DFT results

bare θ-TaN(0001), ending in Ta, ordered monolayer of the phosphonic acid C12H27O3P (R-PO(OH)2 → RPO3H* + ½ H2, R = dodecyl); BEEF-vdW on rev-vdW-DF2 geometries (remark: this kind of calculation missed its lab check; at one density or more, a head's P has sunk onto the metal, so it's no plain phosphonate; at one density or more, a packing with broken molecules is lower, so the layer may not last; at one density or more, a proton has passed between the heads, so the equation gives their average form; at one density or more, a packing that reacted further is lower, so the layer may not last); packing density with the lowest energy per molecule (out of 3.36, 3.84 and 4.48) 3.84 molecules/nm²